ferroelectric orthorhombic HfO2, Si_{Hf}-Si_{Hf}, charge -1, spin 1/2, about C1 symmetry, nucleus: O with 3 Hf at 2.05 to 2.19 Å, 2.74 Å from the atom with the most spin by DD-PBE0 on HSE06 geometries (remark: this charge is never the stable one; the electron may be partly the host's own) => ¹⁷O isotropic hyperfine coupling constant -19.5 MHz, ¹⁷O dipolar hyperfine coupling T (A∥ = a_iso + 2T) -3.25 MHz, electric quadrupole interaction constant eQV_zz/h of O-17 1.86 MHz, local spin population from Voronoi analysis 0.033 electrons
monoclinic ZrO2 (P21/c), Si on Zr's site next to a vacancy of O, charge -1, spin 1/2, on the O site with 3 Zr at a mean 2.09 Å, about C1 symmetry, nucleus: O with 3 Zr at 2.06 to 2.12 Å, 2.89 Å from the atom with the most spin by HSE06 => ¹⁷O isotropic hyperfine coupling constant -31.7 MHz, ¹⁷O dipolar hyperfine coupling T (A∥ = a_iso + 2T) -3.22 MHz, electric quadrupole interaction constant eQV_zz/h of O-17 1.02 MHz, asymmetry parameter of the electric-field-gradient (EFG) tensor 0.43, local spin population from Voronoi analysis 0.039 electrons, site-projected net spin of s character (PAW sphere) 0.004 electrons
alpha-Al2O3 (R-3c), C on O's site next to Mg on Al's site, charge -1, spin 1, about C1 symmetry, nucleus: O with 3 Al at 1.81 to 1.99 Å and 1 Mg at 2.08 Å, 2.65 Å from the atom with the most spin by r²SCAN on HSE06 geometries (remark: in a test radical the isotropic part was over 25% off the all-electron value) => ¹⁷O isotropic hyperfine coupling constant -17.5 MHz, ¹⁷O dipolar hyperfine coupling T (A∥ = a_iso + 2T) -5.13 MHz
HfZrO4 (Pc), Ta on Hf's site, polar orthorhombic phase, Hf and Zr in alternate (001) planes, charge 0, spin 1/2, about C1 symmetry, nucleus: O with 1 Ta at 2.12 Å, 2 Zr at 2.15 to 2.25 Å and 1 Hf at 2.25 Å, 2.12 Å from the atom with the most spin by r²SCAN on HSE06 geometries (remark: in a test radical the isotropic part was over 25% off the all-electron value) => ¹⁷O isotropic hyperfine coupling constant -2.54 MHz, ¹⁷O dipolar hyperfine coupling T (A∥ = a_iso + 2T) -3.33 MHz
wurtzite AlN (P63mc), Ge on Al's site next to O on N's site, charge +1, spin 1/2, about Cs symmetry, nucleus: O with 3 Al at 1.83 to 1.84 Å, part of the defect, 2.48 Å from the atom with the most spin by HSE06 (remark: this charge is never the stable one) => ¹⁷O isotropic hyperfine coupling constant -153 MHz, ¹⁷O dipolar hyperfine coupling T (A∥ = a_iso + 2T) -23.2 MHz, electric quadrupole interaction constant eQV_zz/h of O-17 2.52 MHz, asymmetry parameter of the electric-field-gradient (EFG) tensor 0.04, local spin population from Voronoi analysis 0.165 electrons, site-projected net spin of s character (PAW sphere) 0.017 electrons
beta-gallia (C2/m), substitutional technetium impurity at the gallium site, charge +1, spin 3/2, on the Ga site with 6 O at a mean 2.00 Å, about Cs symmetry, nucleus: O with 2 Ga at 1.86 to 1.99 Å and 1 Tc at 1.97 Å, 1.97 Å from the atom with the most spin, mean of 2 alike by PBEsol on HSE06 geometries => ¹⁷O isotropic hyperfine coupling constant -1.24 MHz, ¹⁷O dipolar hyperfine coupling T (A∥ = a_iso + 2T) -3.92 MHz, electric quadrupole interaction constant eQV_zz/h of O-17 4.59 MHz, local spin population from Voronoi analysis 0.130 electrons
rutile GeO2, Ga_{Ge}, charge 0, spin 1/2, about Cs symmetry, nucleus: O with 3 Ge at 1.89 to 1.90 Å, 2.64 Å from the atom with the most spin, mean of 2 alike by r²SCAN on HSE06 geometries (remark: in a test radical the isotropic part was over 25% off the all-electron value) => ¹⁷O isotropic hyperfine coupling constant -4.24 MHz, ¹⁷O dipolar hyperfine coupling T (A∥ = a_iso + 2T) -6.58 MHz
B4 ZnO, Na_{Zn}-Cu_{Zn}, charge -1, spin 1/2, about Cs symmetry, nucleus: O with 3 Zn at 1.96 to 1.98 Å and 1 Cu at 1.99 Å, 1.99 Å from the atom with the most spin by r²SCAN on HSE06 geometries (remark: in a test radical the isotropic part was over 25% off the all-electron value) => ¹⁷O isotropic hyperfine coupling constant -7.54 MHz, ¹⁷O dipolar hyperfine coupling T (A∥ = a_iso + 2T) -6.62 MHz